transition-state theory on rev-vdW-DF2//r2SCAN+rVV10 (no better than guessing on published processes) predicts that the initial uptake of RuO4 after the inhibitor trimethylamine (100 Pa; a full layer wherever it stays) on bare Ru(0001) surface versus a methylated amorphous SiO₂ surface used to model SiOCH, with 2.8 Si-CH₃ and 1.4 OH per nm² (precursor at 10 Pa) (remark: this method missed its lab check on sticking probabilities; first steps on ideal surfaces, not a film's selectivity; one patch of a glass that a learned potential made; the slab may have a lower form; this approach missed its lab check on selectivity; uptake on Ru(0001) may be too high; uptake on SiOCH may be too low) has a log10 of the uptake rate on Ru(0001) over that on SiOCH (150 °C) of 13.8, a log10 of the uptake rate on Ru(0001) over that on SiOCH (250 °C) of 11.9 and a log10 of the uptake rate on Ru(0001) over that on SiOCH (350 °C) of 10.6.